First-principles data

With r2SCAN, we obtain for cubic inverse Heusler Mn$_2$RhGa a μ_0M_s of 0.14 T and a spin polarization at the Fermi level of -4 %.
With HSE06, we obtain for copper metaborate CuB2O4 a calculated energy gap of 3.8 eV. Measurements on CuB2O4 (I-42d) find an optical gap of 3.8 eV (onset of charge-transfer absorption; weaker crystal-field absorption at 1.35-2.5 eV).